DFT results

| formula | space group | theory | result |
|---|---|---|---|
| Sr2OI2 | Ibam | r²SCAN+rVV10 | net spin moment 0.00 Bohr magnetons per atom |
| AsGeW | C2/m, #12 | DFT-r2SCAN | calculated density 10.87 g/cm³; decomposition energy (negative if stable) 48 meV atom⁻¹; atomisation energy per atom 4.91 eV per atom; DOS at E_F 0.11 per eV per atom |
| BaCaO6Ti2 | Amm2, #38 | DFT-HSE06 | hole Fermi surface complexity factor (HSE06) 3.2; HSE06 hole effective mass along the lightest direction 0.92 mₑ; minimum vertical separation between the two highest valence bands near the VBM (HSE06) 0.63 eV; assured hole Fermi surface complexity factor (HSE06) 2.2; assured HSE06 hole DOS effective mass 2.12 mₑ |
| InS | P63/mmc, #194 | r²SCAN+rVV10 | maximum over directions of the lattice thermal conductivity (LTC) at 300 K using r²SCAN with a dispersion correction 14.3 W/m·K |